First-principles data

compound	space group	case	method	remark	result
amorphous SiO2 with 4.1 OH per nm²	-	reaction O-SiH2Me* + H2O → O-SiHMe(OH)* + H2 (co-reactant's ligand exchange; following O-H* + SiH3Me → O-SiH2Me* + H2; the grafted Si is bonded to one O of the surface), 1.45 nm² cell	r²SCAN+rVV10	this method missed its lab check on barriers; one patch of a glass that a learned potential made	transition-state energy above the adsorbed reactants 1.20 eV; ΔETS (vs. separated reactants) 0.51 eV; activation barrier for the reverse reaction, starting from the adsorbed products 1.84 eV
intermediate of the gas-phase ligand exchange TaH3Cp2 + AlH3 → TaH4Cp + AlH2Cp	-	on the singlet surface, new bonds made with the old ones still present	ωB97M-V//ωB97X-D3(BJ)	not checked against measurements	relative enthalpy ΔH at 298 K (isolated reactants taken as zero) -2.0 kJ mol⁻¹
polar orthorhombic HfO₂	Pca2₁	La substituting for Hf next to an interstitial H atom, charge -1, spin 1/2, about C1 symmetry, nucleus: O with 1 H at 1.61 Å, 2 Hf at 2.03 to 2.09 Å and 1 La at 2.26 Å, 1.61 Å from the atom with the most spin	r²SCAN on HSE06 geometries	this charge is never the stable one; the electron may be partly the host's own; in a test radical the isotropic part was over 25% off the all-electron value	isotropic ¹⁷O hyperfine constant A_iso -107 MHz; anisotropic part b of the ¹⁷O hyperfine interaction (A∥ = a_iso + 2b) -41.5 MHz
gaseous Cu(Me-amd)2	-	name: bis(N,N'-dimethylacetamidinato)copper	ωB97M-V//ωB97X-D3(BJ)	not checked against measurements; a ground state's spin is unsure	adiabatic ionization energy (AIE) 6.83 eV
non-crystalline In–Ga–Zn oxide with [In]:[Ga]:[Zn] = 1:2:1	-	Zn atom (bonded to 5 O; to 4 O without the defect; 2.63 Å from the defect) at interstitial H (charge +1; as a hydroxyl; nearest metals Ga at 2.4 Å, Ga at 2.4 Å, Zn at 2.6 Å, Zn at 2.7 Å and In at 2.8 Å)	LAK on r²SCAN geometries	such values missed their lab check; a learned potential made the glass	C_Q(⁶⁷Zn) -35.9 MHz
a-Ga₂O₃	-	O atom (bonded to 3 Ga at 1.79 to 2.19 Å), quenched structure 7, no defects	r2SCAN	such values missed their lab check; a learned potential made the glass; the sign means little, as η is near 1	C_Q(¹⁷O) 4.30 MHz; asymmetry ηQ of the quadrupole coupling tensor 0.94
BN	F-43m	Be substituting for B next to Be substituting for B, charge -1, spin 1/2, about C2v symmetry, nucleus: N with 3 B at 1.53 to 1.55 Å and 1 Be at 1.68 Å, 2.6 Å from the atom with the most spin, mean of 2 alike	HSE06	-	a_iso(¹⁴N) 9.69 MHz; nitrogen-14 anisotropic hyperfine parameter (A∥ − a)/2 6.59 MHz; ¹⁴N quadrupole coupling constant e²qQ/h -1.13 MHz; asymmetry of the EFG tensor 0.36; N↑ − N↓ in the atom's Voronoi cell 0.108 electrons; s-projected spin magnetization within the atom's PAW sphere 0.005 electrons
SiH3N(C(CH3)(NCH(CH3)2))(CH(CH3)2) adsorbed on Ni/Si-terminated NiSi(010) (axes b < a < c)	-	-	optB88-vdW//rev-vdW-DF2	the same calculation in rev-vdW-DF2 missed its lab check; a lower, chelated state may have been missed	ΔE_ads (negative for stable adsorption) -2.22 eV; E_form using CH₄, NH₃, SiH₄ and H₂ gases as references 4.14 eV
Ga-Zn-O in the amorphous phase (Ga:Zn at. ratio 5:1)	-	Ga atom (with a share of the trapped electrons; neighbours O at 1.89, 1.90 and 1.94 Å; nearest metal Ga at 2.49 Å; 1.51 Å from the defect) at an O vacancy (charge 0; the missing O was bonded to 3 Ga; nearest metals Ga at 1.5 Å, Ga at 1.5 Å, Ga at 2.4 Å, Ga at 2.9 Å and Ga at 3.3 Å)	r²SCAN ΔSCF	not checked against measurements; a learned potential made the glass	gallium 2p core-level binding energy minus its mean value in the film without defects -0.74 eV
Si(100)-(2×1), with one Br on each dimer atom	-	one impact of a neutral 25 eV Br atom, incident along the normal, aimed at a point 0.1 Å from the highest Si atom, on a line that passes 0.77 Å from Br 2.1 Å above the top and 0.10 Å from Si at the top, slab at 0 K	r²SCAN molecular dynamics	one trajectory, not a mean	final kinetic energy of the remaining atoms after 516 fs 7.67 eV; final ΔE_pot (t = 516 fs) 9.30 eV; heat carried away to the surrounding material via damping during the entire 516 fs simulation 8.06 eV
isolated Cu adatom on Al(111) under 1.5% biaxial tensile strain	-	-	r²SCAN+rVV10	this method missed its lab check on metal adatoms	adsorption energy referenced to the isolated gas-phase atom (negative if bound) -3.141 eV
V-doped Σ3 (112)[1-10] symmetric tilt grain boundary in bcc Mo	-	Mo substitutional site, 1.4 Å off the boundary plane, 1 solute/0.73 nm²	r2SCAN	this method missed its lab check	segregation energy relative to a substitutional site in bulk Mo (negative = favorable segregation) 0.15 eV
ZrSiO4	I41/amd	Ta migration by the interstitial mechanism, path: the lowest for long-range travel along one line, charge +2	r2SCAN	the supercell may bias an open shell's anisotropy; not checked against measurements	strain derivative of the migration barrier for biaxial strain in the (001) plane (tensile positive) -111 meV/%; smallest signed change in migration barrier per unit tensile strain over all orientations, uniaxial stress along [100] -58 meV/%; (∂Em/∂ε)_max over orientations, uniaxial stress along [100], tension positive -49 meV/%
orthorhombic antipolar HfO₂ (space group No. 61, Pbca) containing yttrium on 12.5% of its cation sites and charge-balancing oxygen vacancies on 3.12% of its O sites	-	epitaxial constraint: polar phase (111), biaxial strain 0%, orientation of lowest energy for this phase, 1 SQS, Hf₂₈Y₄O₆₂	r²SCAN+rVV10	not checked against measurements	total energy difference with respect to the Pca2_1 ferroelectric film -6.1 meV per formula unit
a-InGaZnO₄ at a low density of 5.24 g/cm³	-	O atom (neighbours Ga at 1.91 Å (which has 4 O), In at 2.18 Å (5 O), In at 2.22 Å (6 O), In at 2.23 Å (6 O)), sample 8, generated by quenching, no defect introduced, smeared by 1 eV, energy axis anchored to the peak position measured for ZnO	r²SCAN with a full core hole	such values missed their lab check; a learned potential made the glass	O K-edge absorption onset at a cross section of 0.25 Mb 532.05 eV; centre of gravity of the oxygen K-edge X-ray absorption spectrum over 528–548 eV 538.35 eV; O K-edge NEXAFS peak position (1st of 2) 534.5 eV; O K-edge XAS peak position (peak 2 of 2) 537.9 eV
non-crystalline In–Ga–Zn oxide with [In]:[Ga]:[Zn] = 1:4:1	-	O atom (neighbours Zn at 1.95 Å (which has 5 O), Zn at 1.97 Å (4 O), Zn at 2.09 Å (4 O), In at 2.12 Å (5 O)), sample 4, generated by quenching, no defect introduced, smeared by 1 eV, energy axis anchored to the peak position measured for ZnO	LAK with a full core hole on r²SCAN geometries	not checked against measurements; a learned potential made the glass	O K-edge XANES peak height (absolute cross section, peak 1 of 4) 0.95 Mb; O K-edge absorption cross section at the 2nd of 4 peaks 0.86 Mb; oxygen K-edge X-ray absorption cross section at peak 3 of 4 0.51 Mb; absolute height of the 4th of 4 oxygen K-edge XAS peaks 0.50 Mb
wurtzite AlN with Si on 6.25% of the cation sites and compensating vacancies on 2.08% of the cation sites	-	(0001) film at -1% biaxial strain, one quasi-random Al44Si3N48 cell, uniform polarization reversal through the layered hexagonal structure	r2SCAN	the same calculation in r2SCAN+rVV10 missed its lab check; real films switch at far lower fields	homogeneous-switching coercive field from the path's steepest slope, forward 40.8 MV/cm; theoretical intrinsic coercivity from the steepest slope of the polarization-reversal path, backward 40.8 MV/cm
Ga-Zn-O in the amorphous phase (Ga:Zn at. ratio 2:1)	-	O atom (bonded to 3 Ga at 1.87 to 1.91 Å), quenched structure 6, no defects	r2SCAN	such values missed their lab check; a learned potential made the glass	C_Q(¹⁷O) 4.95 MHz; asymmetry ηQ of the quadrupole coupling tensor 0.47
wurtzite AlN	P63mc	Be on Al's site next to Ge on Al's site, in its lowest form at each charge	r2SCAN	not checked against measurements	lowest eigenvalue of the elastic dipole tensor in charge state 0 (positive for lattice expansion) -5.7 eV; intermediate eigenvalue of the elastic dipole tensor in charge state 0 (positive for lattice expansion) -5.2 eV; P1 in the 0 charge state (elastic dipole principal values ordered P1 ≥ P2 ≥ P3, positive for dilatation of the crystal) -4.4 eV
O vacancy with 2 F atoms added near the interface between orthorhombic HfO₂(100) and amorphous SiO₂	-	0.3 Å from interface 1, on the orthorhombic HfO₂ side	r2SCAN	one site in one model; not checked against measurements	binding energy (positive if bound) relative to 2 separate atoms of interstitial F 6.0 Å into the amorphous SiO2 (Fermi level at the VBM of orthorhombic HfO2) 6.29 eV; binding energy (positive if bound) relative to 2 separate atoms of interstitial F 6.0 Å into the amorphous SiO2 (Fermi level at mid-gap of orthorhombic HfO2) 5.08 eV; binding energy (positive if bound) relative to 2 separate atoms of interstitial F 6.0 Å into the amorphous SiO2 (Fermi level at the CBM of orthorhombic HfO2) -0.05 eV
rutile GeO2	P42/mnm	Ga on Ge's site next to Si on Ge's site, charge -1	r2SCAN	-	mean Bader charge per atom for 2 Ge atoms lying 4.3 Å from the defect center 2.58 e
amorphous SiO₂ with an orthorhombic Hf₀.₅Zr₀.₅O₂(100) overlayer	-	O vacancy with 2 Al in place of Zr and Hf beside it (charge 0; 1.2 Å into the orthorhombic Hf0.5Zr0.5O2 from the interface; nearest its centre are O at 1.9 Å, O at 1.9 Å and Al at 2.0 Å) in a stack	PBEsol on HSE06 geometries	atoms' shifts narrowly missed their lab check; one small model of the interface; the alloy is an ordered stand-in	defect-induced ΔEB(O 1s) (initial state, one atom 1.9 Å from the defect center, lower of 2 distinct values there) -0.08 eV; defect-induced O 1s core-level binding energy shift (initial-state approximation, single atom at 1.9 Å from the defect centre, higher-valued of 2 groups there) 0.27 eV; defect-induced ΔEB(O 1s) (initial state, one atom 2.4 Å from the defect center, lower of 2 distinct values there) -0.23 eV; defect-induced O 1s core-level binding energy shift (initial-state approximation, single atom at 2.4 Å from the defect centre, higher-valued of 2 groups there) -0.04 eV; initial-state O 1s BE with the defect minus that without it, for one atom 2.8 Å from the defect center 0.00 eV; initial-state O 1s BE with the defect minus that without it, for one atom 3.0 Å from the defect center -0.10 eV
SiC	P6₃mc	lithium interstitial at the 90-degree Si-core basal-plane Shockley partial, 4H polytype, Burgers vector 1/3⟨1-100⟩, line along ⟨11-20⟩, glide plane (0001), core structure: glide set, with the double-period reconstruction, one defect per 12.3 Å of line	HSE06 on r²SCAN geometries	the same calculation in r2SCAN missed its lab check in Si	segregation energy to the dislocation for charge state +1, sign chosen so that positive means attraction 0.52 eV
H/Ru(0001) (1 ML, fcc hollow)	-	N atom (in a molecule with no bond to the surface; bonded to 2 C and Si) of intact adsorbed SiMe3(NMe2), 0.99 nm⁻² coverage	PBEsol ΔSCF on r²SCAN+rVV10 geometries	its lab check passed, but had no case like this; the hole is probably overscreened in this small cell	BE(N 1s) relative to the Fermi edge with single-line experimental calibration 397.99 eV